crystal; symmetry; system; method; remark; isotropic ³³S hyperfine coupling a [MHz]; axial ³³S hyperfine coupling b (A∥ = a + 2b) [MHz]
monoclinic hafnium oxide; P21/c, monoclinic; S–Cu defect pair (S_O–Cu_i), charge +2, spin 1/2, on the O site with 3 Hf at a mean 2.08 Å, about C1 symmetry, nucleus: S with 1 Cu at 2.25 Å and 3 Hf at 2.40 to 2.49 Å, part of the defect, 2.25 Å from the atom with the most spin; DD-PBE0 on HSE06 geometries; the isotropic part lacks core polarization; 5.87; 16.2